{"compound": "Al3Ga2P4As", "space_group": "Imm2", "system": "at a pressure of 8 GPa", "method": "evGW0@r²SCAN", "calculated smallest direct gap [eV]": 2.211}
{"compound": "α-Ta2C", "method": "LDA", "remark": "doubtful", "mean Fermi velocity [10⁵ m/s]": 3.971}